First-principles data

We ran G₀W₀@HSE06 on Cs3HO3Sn2 in P-3m1 (start: HSE06) and found that its lowest direct HSE06+G0W0 bandgap is 3.28 eV and its excess of the smallest direct quasiparticle bandgap over the fundamental one in one-shot GW from HSE06 is 0.00 eV.
When Ge4H7P3 in R3 (start: HSE06) is calculated with G₀W₀@HSE06, the lowest direct HSE06+G0W0 bandgap is 5.03 eV and the excess of the smallest direct quasiparticle bandgap over the fundamental one in one-shot GW from HSE06 is 0.18 eV.
When InLuN2 in R-3m (start: HSE06) is calculated with G₀W₀@HSE06, the lowest direct HSE06+G0W0 bandgap is 2.95 eV and the excess of the smallest direct quasiparticle bandgap over the fundamental one in one-shot GW from HSE06 is 0.29 eV.
We ran G₀W₀@HSE06 on O3Rb2Sn2 in R-3m (start: HSE06) and found that its lowest direct HSE06+G0W0 bandgap is 2.62 eV and its excess of the smallest direct quasiparticle bandgap over the fundamental one in one-shot GW from HSE06 is 0.00 eV.